First-principles data

Calculations on the etch step *Hf + *OH + HI(g) → *Hf-I + H2O(g) (HI turning OH into H2O) on hydroxylated monoclinic HfO2(001), with 7.6 bridging OH per nm² (1.06 nm² surface cell) with transition-state theory on rev-vdW-DF2//r²SCAN+rVV10 (remark: not checked against measurements; a barrierless path may exist; the products lie above the transition state) yield a log10 of the rate in s⁻¹ at which a free site reacts over the barrier with the gas at 1 Torr, 250 °C of 4.6, a log10 of the rate in s⁻¹ at which a free site reacts over the barrier with the gas at 1 Torr, 600 °C of 3.8, a lg(k/s⁻¹) at 25 °C, reactant already adsorbed of 10.5, a lg(k/s⁻¹) at 250 °C, reactant already adsorbed of 11.1 and a lg(k/s⁻¹) at 600 °C, reactant already adsorbed of 11.4.